Computed values

- α-hafnium nitride bromide, neutral N antisite on the Br site, 24-atom supercell: LDA net spin moment of the cell 1.977 μB, largest spin moment on one atom 1.240 μB